DFT results

Q: What does r2SCAN give for a Ga atom (with a share of the trapped electrons; neighbours O at 1.88, 1.89 and 1.92 Å; nearest metal In at 2.74 Å; 1.74 Å from the defect) at an O vacancy (charge 0; the missing O was bonded to 1 In, 1 Ga and 2 Zn; nearest metals In at 1.7 Å, Ga at 1.7 Å, Zn at 2.4 Å, Zn at 2.8 Å and In at 3.6 Å) in amorphous InGaZnO₄ (remark: a learned potential made the glass)?
A: The gain ΔN_s in sphere-integrated s-state occupation, referenced to the same atom in the defect-free system is 0.10.

Q: What does ωB97M-V/SMD//B3LYP-D4 with 12 explicit outer waters give for [Ga(NO₃)(OH)(H₂O)₄]⁺ in aqueous solution (octahedral, singlet, ligand bound by 1 O; ligand, in any protonation state: nitrate)?
A: The total IAO charge on the outer water molecules is 0.45 e.